According to GGA-PBEsol, O6 Pb2 Ti1 Zr1 in Pmm2 (ε_[100] = +0.75%, uniaxial) (remark: doubtful) has an electron effective mass m* of 1.00 m_e.